Within r²SCAN, the (100) surface of VO2(B) in C2/m (5.7 Å film) is found to have an EA of 5.2 eV.
The (010) surface of InGaAl2P4 in Cm (9.8 Å film) was studied in GGA-PBEsol, where its EA equals 4.5 eV.
Within r²SCAN, the (11-20) surface of Al2NP in R3m (5.2 Å film) is found to have an EA of 4.2 eV.
Within GGA-PBEsol, the (100) face of Ga₃Al₂AsSb₄ in Imm2, #44 (4.3 Å thick film) is found to have an EA of 4.2 eV.